DFT results

At the r2SCAN+rVV10 level, a neutral Ga vacancy (V_Ga) in chalcopyrite InGaSb2 (Ga-rich) shows a formation energy without structural relaxation of 2.87 eV.

At the DFT-HSE06 level, the (001) surface of Ba2B2O5 [P21/c] (ending in O over Ba, from the bulk band edges) shows an electron affinity (EA) of -0.2 eV.